Computed values

r2SCAN+rVV10//rev-vdW-DF2 predicts that Ru(dmpd)2 adsorbed on Ru(0001) precovered with 7.5 NH per nm² (1.59 nm² cell, dmpd: 2,4-dimethylpentadienyl) (remark: the same calculation in rev-vdW-DF2 missed its lab check on clean surfaces; it binds differently on the clean surface) has a ΔΔE_ads vs. clean surface (positive = weaker binding) of 0.99 eV.